Ca2ScTaN4 (space group P2/m) was studied in r2SCAN+SOC, where its spin splitting ΔEVB equals 0.00 meV, its valence-band spin-splitting constant equals 0.00 eV Å, its SOC-induced conduction-band spin splitting equals 0.00 meV and its conduction band spin splitting parameter αc equals 0.00 eV Å. β-Zn2V2O7 (space group C2/m) was studied in r2SCAN+SOC, where its spin splitting ΔEVB equals 0.00 meV, its valence-band spin-splitting constant equals 0.00 eV Å, its SOC-induced conduction-band spin splitting equals 0.00 meV and its conduction band spin splitting parameter αc equals 0.00 eV Å. BiF3 (space group Pnma) was studied in r2SCAN+SOC, where its spin splitting ΔEVB equals 0.00 meV, its valence-band spin-splitting constant equals 0.00 eV Å, its SOC-induced conduction-band spin splitting equals 0.00 meV and its conduction band spin splitting parameter αc equals 0.00 eV Å. Ba6AsP2Cl3 (space group C2/m, No. 12) was studied in r2SCAN+SOC, where its spin splitting ΔEVB equals 0.00 meV, its valence-band spin-splitting constant equals 0.00 eV Å, its SOC-induced conduction-band spin splitting equals 0.00 meV and its conduction band spin splitting parameter αc equals 0.00 eV Å. Ca2AuSb (space group Fm-3m, No. 225) was studied in r2SCAN+SOC, where its spin splitting ΔEVB equals 0.00 meV, its valence-band spin-splitting constant equals 0.00 eV Å, its SOC-induced conduction-band spin splitting equals 0.00 meV and its conduction band spin splitting parameter αc equals 0.00 eV Å. Within r2SCAN+SOC, CsLiHfSe3 (space group Cmcm, No. 63) is found to have a spin splitting ΔEVB of 0.00 meV, a valence-band spin-splitting constant of 0.00 eV Å, a SOC-induced conduction-band spin splitting of 0.00 meV and a conduction band spin splitting parameter αc of 0.00 eV Å. Sr3GaSb3 (space group Cmce, No. 64) was studied in r2SCAN+SOC, where its spin splitting ΔEVB equals 0.00 meV, its valence-band spin-splitting constant equals 0.00 eV Å, its SOC-induced conduction-band spin splitting equals 0.00 meV and its conduction band spin splitting parameter αc equals 0.00 eV Å. Cs2KAuO2 (space group P42/mnm, No. 136) was studied in r2SCAN+SOC, where its spin splitting ΔEVB equals 0.00 meV, its valence-band spin-splitting constant equals 0.00 eV Å, its SOC-induced conduction-band spin splitting equals 0.00 meV and its conduction band spin splitting parameter αc equals 0.00 eV Å. CsHIF7 (space group P-1) was studied in r2SCAN+SOC, where its spin splitting ΔEVB equals 0.00 meV, its valence-band spin-splitting constant equals 0.00 eV Å, its SOC-induced conduction-band spin splitting equals 0.00 meV and its conduction band spin splitting parameter αc equals 0.00 eV Å. Within r2SCAN+SOC, Sr2IrNbO6 (space group C2/m, No. 12) is found to have a spin splitting ΔEVB of 0.00 meV, a valence-band spin-splitting constant of 0.00 eV Å, a SOC-induced conduction-band spin splitting of 0.00 meV and a conduction band spin splitting parameter αc of 0.00 eV Å. C13H13BrN2O3 (space group P-1, No. 2) was studied in r2SCAN+SOC, where its spin splitting ΔEVB equals 0.00 meV, its valence-band spin-splitting constant equals 0.00 eV Å, its SOC-induced conduction-band spin splitting equals 0.00 meV and its conduction band spin splitting parameter αc equals 0.00 eV Å. C8H10K2O10 (space group P21/c) was studied in r2SCAN+SOC, where its spin splitting ΔEVB equals 0.00 meV, its valence-band spin-splitting constant equals 0.00 eV Å, its SOC-induced conduction-band spin splitting equals 0.00 meV and its conduction band spin splitting parameter αc equals 0.00 eV Å. CsAgHgS2 (space group Cmme, No. 67) was studied in r2SCAN+SOC, where its spin splitting ΔEVB equals 0.00 meV, its valence-band spin-splitting constant equals 0.00 eV Å, its SOC-induced conduction-band spin splitting equals 0.00 meV and its conduction band spin splitting parameter αc equals 0.00 eV Å. Within r2SCAN+SOC, In2ThCl6 (space group P21/c) is found to have a spin splitting ΔEVB of 0.00 meV, a valence-band spin-splitting constant of 0.00 eV Å, a SOC-induced conduction-band spin splitting of 0.00 meV and a conduction band spin splitting parameter αc of 0.00 eV Å. C8H20AlN3 (space group P-1, No. 2) was studied in r2SCAN+SOC, where its spin splitting ΔEVB equals 0.00 meV, its valence-band spin-splitting constant equals 0.00 eV Å, its SOC-induced conduction-band spin splitting equals 0.00 meV and its conduction band spin splitting parameter αc equals 0.00 eV Å. Rb2NaP (space group P63/mmc, No. 194) was studied in r2SCAN+SOC, where its spin splitting ΔEVB equals 0.00 meV, its valence-band spin-splitting constant equals 0.00 eV Å, its SOC-induced conduction-band spin splitting equals 0.00 meV and its conduction band spin splitting parameter αc equals 0.00 eV Å. CsIF4 (space group I4/mcm, No. 140) was studied in r2SCAN+SOC, where its spin splitting ΔEVB equals 0.00 meV, its valence-band spin-splitting constant equals 0.00 eV Å, its SOC-induced conduction-band spin splitting equals 0.00 meV and its conduction band spin splitting parameter αc equals 0.00 eV Å. Sr5PbO6 (space group C2/m) was studied in r2SCAN+SOC, where its spin splitting ΔEVB equals 0.00 meV, its valence-band spin-splitting constant equals 0.00 eV Å, its SOC-induced conduction-band spin splitting equals 0.00 meV and its conduction band spin splitting parameter αc equals 0.00 eV Å. Within r2SCAN+SOC, La3O2F5 (space group Pnma, No. 62) is found to have a spin splitting ΔEVB of 0.00 meV, a valence-band spin-splitting constant of 0.00 eV Å, a SOC-induced conduction-band spin splitting of 0.00 meV and a conduction band spin splitting parameter αc of 0.00 eV Å. Hf2ON2 (space group P1, No. 1) was studied in r2SCAN+SOC, where its spin splitting ΔEVB equals 19 meV, its SOC-induced conduction-band spin splitting equals 0.00 meV and its conduction band spin splitting parameter αc equals 0.08 eV Å. ordered ZnGe0.5Si0.5N2 (space group P21, No. 4) was studied in r2SCAN+SOC, where its spin splitting ΔEVB equals 0.00 meV and its SOC-induced conduction-band spin splitting equals 0.00 meV. cadmium diarsenide (space group P21/c, No. 14) was studied in r2SCAN+SOC, where its spin splitting ΔEVB equals 0.00 meV, its valence-band spin-splitting constant equals 0.00 eV Å, its SOC-induced conduction-band spin splitting equals 0.00 meV and its conduction band spin splitting parameter αc equals 0.00 eV Å. Within r2SCAN+SOC, KTlPdBr4 (space group Pmmm, No. 47) is found to have a spin splitting ΔEVB of 0.00 meV, a valence-band spin-splitting constant of 0.00 eV Å, a SOC-induced conduction-band spin splitting of 0.00 meV and a conduction band spin splitting parameter αc of 0.00 eV Å. Within r2SCAN+SOC, CaGa4Se7 (space group Pmn21, No. 31) is found to have a spin splitting ΔEVB of 4 meV and a SOC-induced conduction-band spin splitting of 0.00 meV. K3RhO4 (space group P-1, No. 2) was studied in r2SCAN+SOC, where its spin splitting ΔEVB equals 0.00 meV, its valence-band spin-splitting constant equals 0.00 eV Å, its SOC-induced conduction-band spin splitting equals 0.00 meV and its conduction band spin splitting parameter αc equals 0.00 eV Å. Within r2SCAN+SOC, Cs2InAs (space group Amm2, No. 38) is found to have a spin splitting ΔEVB of 70 meV, a SOC-induced conduction-band spin splitting of 11 meV and a conduction band spin splitting parameter αc of 0.16 eV Å. Bi2MoO6 (space group Pbca, No. 61) was studied in r2SCAN+SOC, where its spin splitting ΔEVB equals 0.00 meV, its valence-band spin-splitting constant equals 0.00 eV Å, its SOC-induced conduction-band spin splitting equals 0.00 meV and its conduction band spin splitting parameter αc equals 0.00 eV Å. SrCa2AsCl3 (space group P4/mmm, No. 123) was studied in r2SCAN+SOC, where its spin splitting ΔEVB equals 0.00 meV, its valence-band spin-splitting constant equals 0.00 eV Å, its SOC-induced conduction-band spin splitting equals 0.00 meV and its conduction band spin splitting parameter αc equals 0.00 eV Å. Within r2SCAN+SOC, RbInThCl6 (space group P-31c, No. 163) is found to have a spin splitting ΔEVB of 0.00 meV, a valence-band spin-splitting constant of 0.00 eV Å, a SOC-induced conduction-band spin splitting of 0.00 meV and a conduction band spin splitting parameter αc of 0.00 eV Å. Within r2SCAN+SOC, RbCdP (space group P-6m2, No. 187) is found to have a spin splitting ΔEVB of 0.00 meV and a SOC-induced conduction-band spin splitting of 0.00 meV. Within r2SCAN+SOC, AgPt2S3 (space group P-3m1) is found to have a spin splitting ΔEVB of 0.00 meV, a valence-band spin-splitting constant of 0.00 eV Å, a SOC-induced conduction-band spin splitting of 0.00 meV and a conduction band spin splitting parameter αc of 0.00 eV Å. Within r2SCAN+SOC, KBS2O8 (space group P4/ncc, No. 130) is found to have a spin splitting ΔEVB of 0.00 meV, a valence-band spin-splitting constant of 0.00 eV Å, a SOC-induced conduction-band spin splitting of 0.00 meV and a conduction band spin splitting parameter αc of 0.00 eV Å.